Calculated properties

r2SCAN+rVV10 predicts that Si2Te [Cmcm] has a formation energy of 0.00 eV per atom.